Calculations on SiH₃F* on NiSi(010) (Ni/Si termination, cell with b < a < c) with detailed balance with unit sticking on optB88-vdW//rev-vdW-DF2 (remark: the same calculation in rev-vdW-DF2 missed its lab check on binding energies) yield a desorption rate constant at 200 °C, log10(k/s⁻¹) of 8.6, a desorption rate constant at 300 °C, log10(k/s⁻¹) of 9.9 and a desorption rate constant at 400 °C, log10(k/s⁻¹) of 10.9. Calculations on a defect pair of Si replacing Al and N replacing O in corundum (aluminum oxide) (charge -1, spin 1/2, about C1 symmetry, nucleus: Al with 6 O at 1.84 to 1.97 Å, 3.34 Å from the atom with the most spin) with DD-PBE0 on HSE06 geometries (remark: this charge is never the stable one) yield a ²⁷Al nuclear quadrupole coupling constant (NQCC) of 2.32 MHz and a spin-up minus spin-down electron count in the atom's Voronoi cell of 0.006 electrons.